{"compound": "LiTl4I5", "space_group": "R-3m", "method": "r2SCAN+rVV10", "formation energy from the elements [eV atom⁻¹]": -0.82}
{"compound": "Ba-La-In compound BaLa5In4", "space_group": "P4/mmm", "method": "r2SCAN", "imaginary part of the dielectric constant due to interband transitions at 0.5 eV": 47, "imaginary part of the dielectric constant due to interband transitions at 0.75 eV": 51, "imaginary part of the dielectric constant due to interband transitions at 1 eV": 55, "imaginary part of the dielectric constant due to interband transitions at 1.25 eV": 43, "imaginary part of the dielectric constant due to interband transitions at 1.5 eV": 27, "imaginary part of the dielectric constant due to interband transitions at 2 eV": 16}